Crystal	System	Method	Remark	Result
a-GaZnO (Ga:Zn = 2:1)	Zn atom (bonded to 5 O; 3.01 Å from the defect) at interstitial H (charge -1; as a hydroxyl; nearest metals Ga at 2.4 Å, Ga at 2.5 Å, Ga at 2.6 Å, Ga at 2.8 Å and Zn at 3.0 Å)	LAK on r2SCAN geometries	such values missed their lab check; a learned potential made the glass; metals trap two of the electrons; includes a lasting rearrangement of the glass	zinc-67 quadrupolar coupling C_Q 14.9 MHz
amorphous In-Ga-Zn oxide (In:Ga:Zn = 1:1:4)	Zn atom (with a share of the trapped electrons; neighbours O at 1.98, 1.98 and 2.16 Å; nearest metal Zn at 2.51 Å; 1.51 Å from the defect) at an O vacancy (charge 0; the missing O was bonded to 1 In and 3 Zn; nearest metals Zn at 1.5 Å, Zn at 1.6 Å, Zn at 1.6 Å, In at 2.4 Å and Zn at 3.6 Å)	HSE06 on r2SCAN geometries	such values missed their lab check; a learned potential made the glass	zinc-67 quadrupolar coupling C_Q 27.0 MHz; asymmetry ηQ of the quadrupole coupling tensor 0.71
amorphous Ga-Zn oxide (Ga:Zn = 1:5)	Zn atom (bonded to 4 O; 3.92 Å from the defect) at an O vacancy holding one H (charge +1; as H on metal; the missing O was bonded to 1 Ga and 3 Zn; nearest metals Zn at 1.9 Å, Ga at 2.0 Å, Zn at 2.0 Å, Zn at 2.4 Å and Zn at 3.1 Å)	LAK on r2SCAN geometries	such values missed their lab check; a learned potential made the glass	zinc-67 quadrupolar coupling C_Q 14.1 MHz
a-InZnO (In:Zn = 2:1)	Zn atom (bonded to 4 O at 1.92 to 2.05 Å), pristine, quenched model 8	r2SCAN	such values missed their lab check; a learned potential made the glass	zinc-67 quadrupolar coupling C_Q 24.6 MHz; asymmetry ηQ of the quadrupole coupling tensor 0.26
amorphous In-Zn oxide (In:Zn = 1:1)	Zn atom (bonded to 4 O at 1.88 to 2.11 Å), defect-free, quenched sample 7	r2SCAN	such values missed their lab check; a learned potential made the glass	zinc-67 quadrupolar coupling C_Q -26.3 MHz; asymmetry ηQ of the quadrupole coupling tensor 0.89
a-GaZnO (Ga:Zn = 1:1)	Zn atom (bonded to 5 O; 3.00 Å from the defect) at interstitial H (charge -1; as H on metal; nearest metals Ga at 1.6 Å, Ga at 2.5 Å, Zn at 2.7 Å, Ga at 2.8 Å and Zn at 3.0 Å)	HSE06 on r2SCAN geometries	such values missed their lab check; a learned potential made the glass; usually not the lowest form at this charge; includes a lasting rearrangement of the glass	zinc-67 quadrupolar coupling C_Q -19.4 MHz
amorphous Ga-Zn oxide (Ga:Zn = 1:2)	Zn atom (with a share of the trapped electrons; neighbours O at 1.99, 2.02 and 2.03 Å; nearest metal Zn at 2.61 Å; 1.51 Å from the defect) at an O vacancy (charge 0; the missing O was bonded to 4 Zn; nearest metals Zn at 1.5 Å, Zn at 1.6 Å, Zn at 1.9 Å, Zn at 2.2 Å and Zn at 3.1 Å)	r2SCAN	such values missed their lab check; a learned potential made the glass	zinc-67 quadrupolar coupling C_Q 15.8 MHz; asymmetry ηQ of the quadrupole coupling tensor 0.65
a-InZnO (In:Zn = 1:5)	Zn atom (bonded to 4 O; 3.96 Å from the defect) at an O vacancy (charge +2; the missing O was bonded to 1 In and 3 Zn; nearest metals Zn at 2.0 Å, Zn at 2.2 Å, Zn at 2.5 Å, In at 2.6 Å and In at 3.3 Å)	r2SCAN	such values missed their lab check; a learned potential made the glass	zinc-67 quadrupolar coupling C_Q -22.9 MHz; asymmetry ηQ of the quadrupole coupling tensor 0.33
a-InZnO (In:Zn = 1:2)	Zn atom (bonded to 4 O at 1.99 to 2.04 Å) (the higher in coupling of 2 such), pristine, quenched model 5	r2SCAN	such values missed their lab check; a learned potential made the glass	zinc-67 quadrupolar coupling C_Q 17.4 MHz; asymmetry ηQ of the quadrupole coupling tensor 0.15
amorphous In-Ga-Zn-O (In:Ga:Zn = 2:1:1)	Zn atom (bonded to 6 O at 2.07 to 2.21 Å), pristine, quenched model 8	r2SCAN	such values missed their lab check; a learned potential made the glass	zinc-67 quadrupolar coupling C_Q 8.2 MHz; asymmetry ηQ of the quadrupole coupling tensor 0.64
amorphous In-Ga-Zn-O (In:Ga:Zn = 1:3:6)	Zn atom (bonded to 5 O; 3.90 Å from the defect) at an O vacancy (charge 0; the missing O was bonded to 2 Ga and 1 Zn; nearest metals Ga at 1.0 Å, Ga at 2.0 Å, Zn at 2.4 Å, Zn at 3.1 Å and Zn at 3.6 Å)	r2SCAN	such values missed their lab check; a learned potential made the glass	zinc-67 quadrupolar coupling C_Q 9.7 MHz; asymmetry ηQ of the quadrupole coupling tensor 0.43
a-InZnO (In:Zn = 5:1)	Zn atom (bonded to 4 O; 2.29 Å from the defect) at an O vacancy (charge +2; the missing O was bonded to 1 In and 2 Zn; nearest metals In at 2.2 Å, Zn at 2.3 Å, Zn at 2.5 Å, In at 3.2 Å and In at 3.7 Å)	HSE06 on r2SCAN geometries	such values missed their lab check; a learned potential made the glass	zinc-67 quadrupolar coupling C_Q 39.8 MHz
amorphous In-Ga-Zn oxide (In:Ga:Zn = 5:1:6)	Zn atom (bonded to 4 O; 3.14 Å from the defect) at interstitial H (charge -1; as a hydroxyl; nearest metals Zn at 2.6 Å, In at 2.7 Å, Ga at 2.8 Å, In at 2.9 Å and In at 2.9 Å)	HSE06 on r2SCAN geometries	such values missed their lab check; a learned potential made the glass; it may ionize in a larger cell; metals trap two of the electrons, and in HSE06 such forms are almost never as stable as charge +1	zinc-67 quadrupolar coupling C_Q 11.0 MHz
amorphous In-Ga-Zn oxide (In:Ga:Zn = 1:2:1)	Zn atom (bonded to 4 O; 1.57 Å from the defect) at an O vacancy (charge 0; the missing O was bonded to 1 In and 2 Zn; nearest metals Zn at 1.6 Å, In at 1.6 Å, Zn at 1.9 Å, Ga at 3.4 Å and Ga at 3.6 Å)	HSE06 on r2SCAN geometries	such values missed their lab check; a learned potential made the glass	zinc-67 quadrupolar coupling C_Q 22.8 MHz
amorphous In-Ga-Zn-O (In:Ga:Zn = 1:4:1)	Zn atom (bonded to 4 O; 3.89 Å from the defect) at an O vacancy with one H 3.1 Å away (charge -1; as H on metal; the missing O was bonded to 3 Ga; the metals nearest to the vacant site are Ga at 1.6 Å, Ga at 2.3 Å, Ga at 2.6 Å, Ga at 3.0 Å and Zn at 3.2 Å)	LAK on r2SCAN geometries	such values missed their lab check; a learned potential made the glass; it may ionize in a larger cell; metals trap two of the electrons, and in HSE06 such forms are almost never as stable as charge +1; includes a lasting rearrangement of the glass	zinc-67 quadrupolar coupling C_Q 23.7 MHz
a-InZnO (In:Zn = 1:3)	Zn atom (bonded to 4 O; 2.51 Å from the defect) at interstitial H (charge -1; as a hydroxyl; nearest metals Zn at 2.5 Å, Zn at 2.6 Å, Zn at 2.7 Å, Zn at 2.7 Å and In at 2.9 Å)	HSE06 on r2SCAN geometries	such values missed their lab check; a learned potential made the glass; it may ionize in a larger cell; metals trap two of the electrons, and in HSE06 such forms are almost never as stable as charge +1; includes a lasting rearrangement of the glass	zinc-67 quadrupolar coupling C_Q 43.8 MHz
amorphous In-Ga-Zn-O (In:Ga:Zn = 1:1:2)	Zn atom (bonded to 4 O; 3.48 Å from the defect) at interstitial H (charge -1; as a hydroxyl; nearest metals Zn at 2.2 Å, In at 2.4 Å, Zn at 2.4 Å, Zn at 2.7 Å and Zn at 3.0 Å)	HSE06 on r2SCAN geometries	such values missed their lab check; a learned potential made the glass; it may ionize in a larger cell; metals trap two of the electrons, and in HSE06 such forms are almost never as stable as charge +1	zinc-67 quadrupolar coupling C_Q -24.9 MHz
amorphous In-Ga-Zn-O (In:Ga:Zn = 2:1:3)	Zn atom (bonded to 4 O; to 5 O without the defect; 3.02 Å from the defect) at an O vacancy (charge +2; the missing O was bonded to 2 In and 2 Zn; nearest metals In at 2.3 Å, In at 2.6 Å, Zn at 2.7 Å, Zn at 3.0 Å and Zn at 3.1 Å)	LAK on r2SCAN geometries	such values missed their lab check; a learned potential made the glass	zinc-67 quadrupolar coupling C_Q -16.4 MHz
amorphous In-Ga-Zn-O (In:Ga:Zn = 2:3:1)	Zn atom (bonded to 4 O; 3.27 Å from the defect) at an O vacancy (charge +2; the missing O was bonded to 2 In and 1 Ga; nearest metals In at 2.1 Å, In at 2.4 Å, Ga at 2.8 Å, Ga at 3.1 Å and Zn at 3.3 Å)	LAK on r2SCAN geometries	such values missed their lab check; a learned potential made the glass; includes a lasting rearrangement of the glass	zinc-67 quadrupolar coupling C_Q 22.9 MHz